DFT results

compound	method	remark	result
boundary diffusion of Cl in fcc Ag along the Σ11 (113)[1-10] symmetric tilt boundary	RPBE	the same calculation in r2SCAN missed its lab check	relative energy of substitutional Cl, referenced to the most stable Cl state there 0.00 eV; relative stability of the Cl_Ag–V_Ag pair (energy above the most stable Cl state there) 0.16 eV; energy penalty for Cl as an interstitial or interstitialcy relative to its most stable state there 1.12 eV
Cl diffusion along the Rh Σ5(001) twist GB (fcc)	DFT-PBEsol	the same calculation in r2SCAN missed its lab check	relative energy of substitutional Cl, referenced to the most stable Cl state there 0.00 eV; relative stability of the Cl_Rh–V_Rh pair (energy above the most stable Cl state there) 0.47 eV
Cl solute diffusion along the fcc-Ir Σ7 (321)/[-111] symmetric tilt GB	DFT-r2SCAN	this method missed its lab check	relative energy of substitutional Cl, referenced to the most stable Cl state there 0.02 eV; relative stability of the Cl_Ir–V_Ir pair (energy above the most stable Cl state there) 0.00 eV
Cl diffusion in bulk fcc Cu	RPBE	the same calculation in r2SCAN missed its lab check	relative energy of substitutional Cl, referenced to the most stable Cl state there 0.00 eV; relative stability of the Cl_Cu–V_Cu pair (energy above the most stable Cl state there) 0.24 eV